Relaxed structures from a DFT study of SiH3SiH2 adsorbed on Si-terminated NbSi2(10-12) precovered with 13.7 Si per nm²

They can include metastable forms and reference structures, such as a clean host or a free molecule. Learned potentials proposed many of the starting structures, and made any amorphous part.

A slab (H5Nb27Si83), relaxed in rev-vdW-DF2 with the first 45 atoms held:
115
Lattice="14.3393 0 0 -4.658 10.7008 0 0 0 27.5" pbc="T T F"
Si 10.837 1.617 6
Si 6.56 2.243 6.037
Si -0.275 5.184 6
Si 9.787 5.81 6.037
Si 2.952 8.751 6
Si -1.325 9.377 6.037
Si 13.782 0.504 6.487
Si 2.67 4.071 6.487
Si 5.897 7.638 6.487
Nb 8.364 0.541 6.881
Si 4.105 1.081 6.863
Nb 11.592 4.108 6.881
Si 7.332 4.648 6.863
Nb 0.479 7.674 6.881
Si 10.559 8.215 6.863
Nb 0.284 2.986 7.313
Nb 3.511 6.553 7.313
Nb 6.738 10.12 7.313
Nb 1.702 0.082 7.744
Nb 4.929 3.648 7.744
Nb 8.156 7.215 7.744
Si 9.119 3.031 7.763
Si -1.993 6.598 7.763
Si 1.234 10.165 7.763
Si 12.238 1.901 8.138
Si 1.126 5.468 8.138
Si 4.353 9.035 8.138
Si 6.803 2.023 8.588
Si 2.526 2.649 8.626
Si 10.03 5.59 8.588
Si 5.753 6.216 8.626
Si -1.082 9.157 8.588
Si 8.981 9.783 8.626
Si 9.748 0.911 9.076
Si -1.364 4.478 9.076
Si 1.863 8.045 9.076
Nb 4.331 0.947 9.47
Si 0.071 1.487 9.451
Nb 7.558 4.514 9.47
Si 3.298 5.054 9.451
Nb 10.785 8.081 9.47
Si 6.525 8.621 9.451
Nb 10.589 3.393 9.901
Nb -0.523 6.96 9.901
Nb 2.704 10.526 9.901
Nb 11.998 0.481 10.341
Si 5.08 3.426 10.309
Nb 0.886 4.066 10.346
Si 8.326 7.015 10.329
Nb 4.113 7.63 10.305
Si -2.806 10.548 10.325
Si 8.212 2.292 10.675
Si 11.464 5.839 10.71
Si 0.318 9.42 10.713
Si 5.935 5.971 11.133
Si 2.78 2.435 11.173
Si 12.853 3.047 11.156
Si 1.729 6.65 11.172
Si 9.234 9.553 11.181
Si 4.941 10.184 11.166
Si 9.012 4.891 11.597
Si 5.722 1.34 11.669
Si -2.131 8.41 11.668
Nb 0.313 1.322 12.113
Si 10.388 1.918 12.091
Nb 3.529 4.949 12.056
Si -0.744 5.493 12.122
Nb 6.741 8.479 12.137
Si 2.543 9.04 12.161
Nb 3.334 0.24 12.438
Nb 6.58 3.795 12.403
Nb 9.762 7.345 12.527
Nb 7.976 0.929 12.879
Si 1.213 3.766 12.883
Nb 11.203 4.428 12.937
Si 4.235 7.474 12.892
Si 12.079 0.178 12.982
Nb 0.088 8.023 12.957
Si 7.463 6.144 13.068
Si 4.274 2.696 13.257
Si -3.571 9.69 13.36
Si 8.845 3.342 13.55
Si 1.054 10.392 13.544
Si 12.785 2.481 13.553
Si 1.704 6.019 13.697
Si -2.228 6.779 13.745
Si 5.129 10.037 13.801
Si 1.648 1.88 14.425
Si 8.421 8.721 14.374
Si 4.273 5.632 14.509
Si 5.982 7.617 14.617
Si 13.972 0.368 14.753
Si -1.509 9.775 14.753
Si 6.773 4.848 14.964
Si 8.953 6.247 15.055
Si 3.936 1.33 15.229
Si 0.785 4.106 15.269
Si 6.683 0.824 15.449
Si 8.843 1.803 15.376
Si 12.605 3.974 15.396
Si 1.301 7.788 15.36
Si 10.056 4.136 15.534
Si 10.826 0.56 15.75
Si -1.095 7.656 15.667
Si 2.389 5.739 16.135
Si 5.113 9.174 16.196
Si 12.84 1.704 16.418
Si 2.707 9.437 16.35
Si 2.157 9.397 18.641
H 0.755 9.911 18.782
H 1.239 6.393 19.199
H 3.07 10.367 19.332
H 3.65 6.673 19.382
Si 2.326 7.298 19.68
H 2.194 7.458 21.16

A slab (H5Nb27Si83), relaxed in rev-vdW-DF2 with the first 45 atoms held:
115
Lattice="14.3393 0 0 -4.658 10.7008 0 0 0 27.5" pbc="T T F"
Si 10.837 1.617 6
Si 6.56 2.243 6.037
Si -0.275 5.184 6
Si 9.787 5.81 6.037
Si 2.952 8.751 6
Si -1.325 9.377 6.037
Si 13.782 0.504 6.487
Si 2.67 4.071 6.487
Si 5.897 7.638 6.487
Nb 8.364 0.541 6.881
Si 4.105 1.081 6.863
Nb 11.592 4.108 6.881
Si 7.332 4.648 6.863
Nb 0.479 7.674 6.881
Si 10.559 8.215 6.863
Nb 0.284 2.986 7.313
Nb 3.511 6.553 7.313
Nb 6.738 10.12 7.313
Nb 1.702 0.082 7.744
Nb 4.929 3.648 7.744
Nb 8.156 7.215 7.744
Si 9.119 3.031 7.763
Si -1.993 6.598 7.763
Si 1.234 10.165 7.763
Si 12.238 1.901 8.138
Si 1.126 5.468 8.138
Si 4.353 9.035 8.138
Si 6.803 2.023 8.588
Si 2.526 2.649 8.626
Si 10.03 5.59 8.588
Si 5.753 6.216 8.626
Si -1.082 9.157 8.588
Si 8.981 9.783 8.626
Si 9.748 0.911 9.076
Si -1.364 4.478 9.076
Si 1.863 8.045 9.076
Nb 4.331 0.947 9.47
Si 0.071 1.487 9.451
Nb 7.558 4.514 9.47
Si 3.298 5.054 9.451
Nb 10.785 8.081 9.47
Si 6.525 8.621 9.451
Nb 10.589 3.393 9.901
Nb -0.523 6.96 9.901
Nb 2.704 10.526 9.901
Nb 12.004 0.479 10.315
Si 5.081 3.427 10.308
Nb 0.889 4.068 10.344
Si 8.324 7.015 10.331
Nb 4.115 7.635 10.324
Si -2.805 10.549 10.316
Si 8.215 2.272 10.702
Si 11.464 5.839 10.706
Si 0.314 9.425 10.701
Si 12.856 3.049 11.104
Si 5.942 5.978 11.147
Si 2.793 2.442 11.172
Si 1.728 6.643 11.163
Si 9.243 9.543 11.172
Si 4.932 10.17 11.195
Si 9.003 4.888 11.609
Si -2.136 8.407 11.649
Si 5.752 1.336 11.674
Nb 0.322 1.326 12.118
Si 10.427 1.881 12.137
Nb 3.536 4.96 12.067
Si -0.745 5.504 12.119
Si 2.489 9.043 12.11
Nb 6.743 8.499 12.178
Nb 3.332 0.234 12.42
Nb 6.581 3.787 12.402
Nb 9.768 7.339 12.511
Si 12.241 0.224 12.882
Si 1.243 3.769 12.875
Nb 11.2 4.439 12.95
Si 4.218 7.489 12.924
Nb 0.079 8.031 12.918
Nb 8.002 0.848 12.964
Si 7.463 6.152 13.102
Si 4.281 2.691 13.257
Si -3.537 9.659 13.351
Si 12.834 2.586 13.465
Si 8.846 3.294 13.535
Si 0.999 10.433 13.565
Si 1.693 6.021 13.67
Si -2.224 6.803 13.753
Si 5.432 10.275 13.886
Si 8.474 8.657 14.389
Si 1.534 1.939 14.476
Si 4.347 5.618 14.533
Si 5.97 7.716 14.628
Si 13.968 0.303 14.722
Si -1.525 9.762 14.743
Si 6.737 4.746 14.932
Si 3.766 1.35 15.21
Si 8.731 6.261 15.214
Si 1.444 7.861 15.204
Si 3.275 9.478 15.213
Si 0.768 4.184 15.265
Si 12.583 4.006 15.379
Si 6.669 0.735 15.547
Si 8.751 1.908 15.499
Si 9.995 4.192 15.508
Si -0.991 7.67 15.638
Si 10.591 0.507 16.032
Si 2.442 5.812 16.136
Si 12.649 1.687 16.189
Si 5.171 8.987 16.557
H -3.804 9.389 17.319
H 0.79 2.195 18.114
Si -0.494 1.423 18.2
H 8.346 9.059 18.32
Si 9.626 9.824 18.425
H 13.048 1.95 19.353
H -4.064 9.52 19.735

A slab (H5Nb27Si83), relaxed in rev-vdW-DF2 with the first 45 atoms held:
115
Lattice="14.3393 0 0 -4.658 10.7008 0 0 0 27.5" pbc="T T F"
Si 10.837 1.617 6
Si 6.56 2.243 6.037
Si -0.275 5.184 6
Si 9.787 5.81 6.037
Si 2.952 8.751 6
Si -1.325 9.377 6.037
Si 13.782 0.504 6.487
Si 2.67 4.071 6.487
Si 5.897 7.638 6.487
Nb 8.364 0.541 6.881
Si 4.105 1.081 6.863
Nb 11.592 4.108 6.881
Si 7.332 4.648 6.863
Nb 0.479 7.674 6.881
Si 10.559 8.215 6.863
Nb 0.284 2.986 7.313
Nb 3.511 6.553 7.313
Nb 6.738 10.12 7.313
Nb 1.702 0.082 7.744
Nb 4.929 3.648 7.744
Nb 8.156 7.215 7.744
Si 9.119 3.031 7.763
Si -1.993 6.598 7.763
Si 1.234 10.165 7.763
Si 12.238 1.901 8.138
Si 1.126 5.468 8.138
Si 4.353 9.035 8.138
Si 6.803 2.023 8.588
Si 2.526 2.649 8.626
Si 10.03 5.59 8.588
Si 5.753 6.216 8.626
Si -1.082 9.157 8.588
Si 8.981 9.783 8.626
Si 9.748 0.911 9.076
Si -1.364 4.478 9.076
Si 1.863 8.045 9.076
Nb 4.331 0.947 9.47
Si 0.071 1.487 9.451
Nb 7.558 4.514 9.47
Si 3.298 5.054 9.451
Nb 10.785 8.081 9.47
Si 6.525 8.621 9.451
Nb 10.589 3.393 9.901
Nb -0.523 6.96 9.901
Nb 2.704 10.526 9.901
Nb 12.004 0.479 10.315
Si 5.081 3.427 10.308
Nb 0.889 4.068 10.344
Si 8.324 7.015 10.331
Nb 4.115 7.635 10.324
Si -2.805 10.549 10.316
Si 8.215 2.272 10.702
Si 11.464 5.839 10.706
Si 0.314 9.425 10.701
Si 12.856 3.049 11.104
Si 5.942 5.978 11.147
Si 2.793 2.442 11.172
Si 1.728 6.643 11.163
Si 9.243 9.543 11.172
Si 4.933 10.17 11.195
Si 9.003 4.888 11.609
Si -2.136 8.407 11.649
Si 5.752 1.336 11.674
Nb 0.322 1.326 12.119
Si 10.428 1.88 12.137
Nb 3.536 4.96 12.067
Si -0.745 5.504 12.118
Si 2.49 9.043 12.11
Nb 6.743 8.499 12.179
Nb 3.332 0.234 12.42
Nb 6.582 3.787 12.402
Nb 9.769 7.339 12.511
Si 12.242 0.225 12.881
Si 1.244 3.769 12.875
Nb 11.2 4.439 12.949
Si 4.218 7.489 12.924
Nb 0.079 8.032 12.918
Nb 8.002 0.848 12.964
Si 7.463 6.152 13.101
Si 4.281 2.691 13.257
Si -3.537 9.659 13.351
Si 12.833 2.586 13.465
Si 8.846 3.294 13.535
Si 0.999 10.433 13.565
Si 1.693 6.021 13.671
Si -2.223 6.802 13.752
Si 5.434 10.278 13.886
Si 8.475 8.657 14.389
Si 1.534 1.939 14.477
Si 4.346 5.618 14.533
Si 5.97 7.717 14.629
Si 13.969 0.302 14.724
Si -1.525 9.762 14.743
Si 6.738 4.746 14.932
Si 3.766 1.35 15.209
Si 8.732 6.261 15.213
Si 1.443 7.861 15.205
Si 3.275 9.478 15.214
Si 0.767 4.184 15.265
Si 12.582 4.006 15.379
Si 6.668 0.735 15.547
Si 8.751 1.907 15.498
Si 9.995 4.192 15.508
Si -0.992 7.67 15.638
Si 10.59 0.506 16.033
Si 2.441 5.813 16.136
Si 12.648 1.686 16.189
Si 5.169 8.985 16.559
H -3.802 9.393 17.345
H 0.787 2.202 18.112
Si -0.497 1.432 18.203
H 8.345 9.066 18.343
Si 9.623 9.835 18.445
H 13.044 1.968 19.351
H -4.07 9.542 19.76

A slab (H5Nb27Si83), relaxed in rev-vdW-DF2 with the first 45 atoms held:
115
Lattice="14.3393 0 0 -4.658 10.7008 0 0 0 27.5" pbc="T T F"
Si 10.837 1.617 6
Si 6.56 2.243 6.037
Si -0.275 5.184 6
Si 9.787 5.81 6.037
Si 2.952 8.751 6
Si -1.325 9.377 6.037
Si 13.782 0.504 6.487
Si 2.67 4.071 6.487
Si 5.897 7.638 6.487
Nb 8.364 0.541 6.881
Si 4.105 1.081 6.863
Nb 11.592 4.108 6.881
Si 7.332 4.648 6.863
Nb 0.479 7.674 6.881
Si 10.559 8.215 6.863
Nb 0.284 2.986 7.313
Nb 3.511 6.553 7.313
Nb 6.738 10.12 7.313
Nb 1.702 0.082 7.744
Nb 4.929 3.648 7.744
Nb 8.156 7.215 7.744
Si 9.119 3.031 7.763
Si -1.993 6.598 7.763
Si 1.234 10.165 7.763
Si 12.238 1.901 8.138
Si 1.126 5.468 8.138
Si 4.353 9.035 8.138
Si 6.803 2.023 8.588
Si 2.526 2.649 8.626
Si 10.03 5.59 8.588
Si 5.753 6.216 8.626
Si -1.082 9.157 8.588
Si 8.981 9.783 8.626
Si 9.748 0.911 9.076
Si -1.364 4.478 9.076
Si 1.863 8.045 9.076
Nb 4.331 0.947 9.47
Si 0.071 1.487 9.451
Nb 7.558 4.514 9.47
Si 3.298 5.054 9.451
Nb 10.785 8.081 9.47
Si 6.525 8.621 9.451
Nb 10.589 3.393 9.901
Nb -0.523 6.96 9.901
Nb 2.704 10.526 9.901
Nb 11.998 0.481 10.34
Si 5.08 3.426 10.308
Nb 0.886 4.066 10.346
Si 8.325 7.015 10.33
Nb 4.113 7.63 10.305
Si -2.806 10.548 10.325
Si 8.212 2.292 10.675
Si 11.464 5.839 10.71
Si 0.318 9.42 10.713
Si 5.935 5.971 11.133
Si 2.78 2.435 11.173
Si 12.853 3.047 11.156
Si 1.729 6.65 11.172
Si 9.234 9.553 11.181
Si 4.941 10.184 11.167
Si 9.012 4.891 11.597
Si 5.722 1.34 11.669
Si -2.132 8.41 11.668
Nb 0.313 1.322 12.113
Si 10.388 1.918 12.092
Nb 3.529 4.949 12.056
Si -0.744 5.493 12.122
Nb 6.741 8.479 12.138
Si 2.543 9.04 12.161
Nb 3.334 0.24 12.438
Nb 6.579 3.795 12.402
Nb 9.761 7.345 12.527
Nb 7.977 0.928 12.879
Si 1.213 3.766 12.883
Nb 11.202 4.428 12.937
Si 4.233 7.473 12.892
Si 12.081 0.178 12.98
Nb 0.087 8.023 12.957
Si 7.462 6.144 13.069
Si 4.274 2.696 13.257
Si -3.571 9.69 13.36
Si 8.845 3.342 13.549
Si 1.054 10.391 13.544
Si 12.784 2.481 13.554
Si 1.704 6.019 13.696
Si -2.228 6.779 13.745
Si 5.131 10.039 13.803
Si 1.648 1.88 14.425
Si 8.421 8.721 14.374
Si 4.275 5.632 14.51
Si 5.978 7.619 14.617
Si 13.971 0.368 14.753
Si -1.509 9.775 14.753
Si 6.772 4.844 14.962
Si 8.949 6.247 15.059
Si 3.937 1.329 15.229
Si 0.785 4.106 15.269
Si 6.683 0.825 15.447
Si 8.842 1.804 15.378
Si 12.605 3.975 15.396
Si 1.3 7.788 15.359
Si 10.054 4.137 15.533
Si -1.095 7.655 15.667
Si 10.822 0.559 15.754
Si 2.389 5.739 16.134
Si 5.11 9.174 16.201
Si 12.838 1.704 16.417
Si 2.704 9.437 16.352
Si 2.12 9.403 18.635
H 0.742 9.985 18.749
H 1.053 6.438 19.117
H 3.459 6.614 19.439
H 3.063 10.323 19.354
Si 2.148 7.293 19.664
H 1.938 7.454 21.136

A slab (H5Nb27Si83), relaxed in rev-vdW-DF2 with the first 45 atoms held:
115
Lattice="14.3393 0 0 -4.658 10.7008 0 0 0 27.5" pbc="T T F"
Si 10.837 1.617 6
Si 6.56 2.243 6.037
Si -0.275 5.184 6
Si 9.787 5.81 6.037
Si 2.952 8.751 6
Si -1.325 9.377 6.037
Si 13.782 0.504 6.487
Si 2.67 4.071 6.487
Si 5.897 7.638 6.487
Nb 8.364 0.541 6.881
Si 4.105 1.081 6.863
Nb 11.592 4.108 6.881
Si 7.332 4.648 6.863
Nb 0.479 7.674 6.881
Si 10.559 8.215 6.863
Nb 0.284 2.986 7.313
Nb 3.511 6.553 7.313
Nb 6.738 10.12 7.313
Nb 1.702 0.082 7.744
Nb 4.929 3.648 7.744
Nb 8.156 7.215 7.744
Si 9.119 3.031 7.763
Si -1.993 6.598 7.763
Si 1.234 10.165 7.763
Si 12.238 1.901 8.138
Si 1.126 5.468 8.138
Si 4.353 9.035 8.138
Si 6.803 2.023 8.588
Si 2.526 2.649 8.626
Si 10.03 5.59 8.588
Si 5.753 6.216 8.626
Si -1.082 9.157 8.588
Si 8.981 9.783 8.626
Si 9.748 0.911 9.076
Si -1.364 4.478 9.076
Si 1.863 8.045 9.076
Nb 4.331 0.947 9.47
Si 0.071 1.487 9.451
Nb 7.558 4.514 9.47
Si 3.298 5.054 9.451
Nb 10.785 8.081 9.47
Si 6.525 8.621 9.451
Nb 10.589 3.393 9.901
Nb -0.523 6.96 9.901
Nb 2.704 10.526 9.901
Nb 11.998 0.481 10.343
Si 5.081 3.427 10.309
Nb 0.886 4.067 10.346
Si 8.325 7.014 10.328
Nb 4.113 7.63 10.306
Si -2.806 10.548 10.324
Si 8.211 2.293 10.676
Si 11.464 5.838 10.711
Si 0.319 9.421 10.713
Si 5.934 5.97 11.133
Si 2.78 2.436 11.173
Si 12.853 3.046 11.155
Si 1.728 6.65 11.173
Si 9.233 9.554 11.18
Si 4.941 10.185 11.165
Si 9.014 4.889 11.595
Si 5.722 1.341 11.67
Si -2.13 8.41 11.666
Nb 0.314 1.323 12.113
Si 10.385 1.92 12.091
Nb 3.527 4.949 12.056
Si -0.743 5.492 12.121
Nb 6.742 8.478 12.135
Si 2.544 9.04 12.163
Nb 3.335 0.24 12.435
Nb 6.58 3.796 12.405
Nb 9.763 7.346 12.525
Nb 7.975 0.93 12.88
Si 1.212 3.767 12.882
Nb 11.202 4.428 12.94
Si 4.243 7.478 12.894
Si 12.072 0.176 12.991
Nb 0.089 8.024 12.958
Si 7.464 6.143 13.063
Si 4.274 2.695 13.257
Si -3.571 9.691 13.356
Si 12.785 2.478 13.55
Si 1.054 10.393 13.546
Si 8.845 3.344 13.555
Si 1.701 6.019 13.702
Si -2.227 6.778 13.743
Si 5.12 10.026 13.797
Si 1.647 1.884 14.426
Si 8.42 8.723 14.373
Si 4.251 5.64 14.509
Si 6 7.599 14.622
Si -1.512 9.778 14.749
Si 13.975 0.367 14.752
Si 6.776 4.874 14.973
Si 8.992 6.243 15.028
Si 3.928 1.333 15.229
Si 0.785 4.109 15.268
Si 8.846 1.793 15.372
Si 12.611 3.965 15.395
Si 1.296 7.792 15.363
Si 6.683 0.824 15.456
Si 10.066 4.13 15.54
Si 10.834 0.555 15.743
Si -1.103 7.66 15.666
Si 2.378 5.744 16.151
Si 5.118 9.171 16.18
Si 12.844 1.697 16.421
Si 2.712 9.437 16.355
H -0.951 9.812 18.194
Si 2.169 9.326 18.646
H 4.915 1.162 18.678
Si 0.126 10.417 19.036
H 2.099 7.898 19.097
H 3.25 10.008 19.43
H -0.273 10.31 20.472
